compound	symmetry	method	remark	result
LaPtGaSi	Cmcm, No. 63	DFT-r2SCAN	-	D_calc 8.720 g/cc; mean nearest-neighbour distance 2.666 Å; a-axis length 4.375 Å; b-axis lattice constant 17.34 Å; c lattice constant 4.336 Å; average nearest-neighbor distance at the 3-coordinate Ga site 2.541 Å
Pt2AuAl	P4/mmm	DFT-r2SCAN	without LO-TO splitting	highest phonon wavenumber at q = 0 (without LO–TO splitting) 353 cm^-1
Sc5Co4In	P4/mmm	DFT (LDA)	-	magnetic moment 0.0 μB per atom
Fe2CoPt8	C2/m	DFT-r2SCAN	-	magnetic moment 1.0 μB per atom
CuNbSe3	C2/m, No. 12	DFT-r2SCAN	-	average volume per atom 23 Å3/atom
Pt3Cu2Al	Cmmm, No. 65	DFT-r2SCAN	-	average volume per atom 14 Å3/atom
Nb3BC3	Imm2	BEEF-vdW	-	density of electronic states g(E) within roughly 0.2 eV on either side of the Fermi level 0.364 states/eV per atom
FePtPdCu	I-4m2, No. 119	vdW-DF2	-	magnetic moment 0.9 μB per atom